c-In₂O₃, vacant O site, charge +1, spin 1/2, about C1 symmetry, nucleus: In with 5 O at 2.10 to 2.18 Å, 4.12 Å from the atom with the most spin; hybrid DFT (HSE06) (remark: probably depends on the cell's size); indium-115 quadrupole coupling constant eQV_zz/h 310 MHz; quadrupolar asymmetry parameter ηQ 0.13; ∫(ρ↑ − ρ↓) dV over the atom's Voronoi cell 0.067 electrons; Ns↑ − Ns↓ in the atom's PAW sphere 0.015 electrons; p contribution to the site's PAW-sphere spin magnetisation 0.005 electrons; d-orbital spin population in the atom's PAW sphere 0.003 electrons
ZnGaInO₄ (space group P2/m), Hf-O pair (Hf_In–Oᵢ), Ga and Zn ordered in rows, charge 0, spin 1/2, on the In site with 6 O at a mean 2.19 Å, about Cs symmetry, nucleus: In with 6 O at 2.09 to 2.25 Å, 4.45 Å from the atom with the most spin, mean of 2 alike; DD-PBE0 on HSE06 geometries (remark: this charge is never the stable one); indium-115 quadrupole coupling constant eQV_zz/h 228 MHz; ∫(ρ↑ − ρ↓) dV over the atom's Voronoi cell 0.002 electrons